Simulation summary

CsKSF6 [P312, trigonal], constrained to the CsKSeF6 lattice by HSE06 => calculated smallest direct gap 5.300 eV, median energy of the optical transitions 10.72 eV
PdB2F8 [C2/m, monoclinic] by r²SCAN+rVV10 (remark: doubtful: it relaxed to a cell whose proportions differ from the given one's by over 8%) => volume 11.5 Å³/atom
SrTa2O6 [P-31m], -1.2% biaxial strain in the (10-10) plane by HSE06 => calculated smallest direct gap 6.044 eV, energy relative to the unstrained cell 2.444 meV/atom, mean in-plane stress, positive in tension -2.046 GPa; vs measured: unstrained SrTa2O6 (orthorhombic, Pnma): band gap = 4.4 eV
manganese molybdate [C2/c, monoclinic] by PBEsol+DMFT (remark: not the ground state) => largest lasting moment of a d shell in the paramagnet 4.793 μB, largest instantaneous moment of a d shell 4.814 μB
V3AuN [Pm-3m, cubic] by PBEsol => volume 12.1 Å³/atom
ordered Sc0.75In0.25N [C2/c, monoclinic], biaxial ε_∥ = +1.5%, (001) plane by r2SCAN => volume 12.1 Å³/atom
Ta2Sn3Te10 [P-3m1, trigonal], biaxial ε_∥ = +3%, (0001) plane by rev-vdW-DF2 => density of states within about 0.4 eV of the Fermi level 0.657 states/eV per atom, energy relative to the unstrained cell 9.673 meV/atom, mean in-plane stress, positive in tension 1.686 GPa
TaNb2MoS8 [Pmm2, orthorhombic] by TM (remark: doubtful: it includes the strain energy of another functional's geometry) => formation energy -1.11 eV/atom
Ga4AlN2As3 [R3m, rhombohedral], pressure: 15 GPa by PBEsol => density of states within about 0.2 eV of the Fermi level 0.096 states/eV per atom
CrRuFe2 [P4/mmm, tetragonal], [110] axis strained uniaxially by +1.6% by SevenNet-l3i5 (machine-learned potential) => volume 11.8 Å³/atom
ordered Al0.5Ga0.5B2 [Fmm2, orthorhombic] by PBEsol => calculated band gap 0.00 eV
Zr6RuCd2 [P-62m, hexagonal] by SevenNet-l3i5 (machine-learned potential) => shear modulus (Hill average) 10.20 GPa, Young's modulus (Hill average) 29.32 GPa, elastic constant C11 88.58 GPa, elastic constant C12 81.83 GPa, elastic constant C13 63.69 GPa, elastic constant C33 105.7 GPa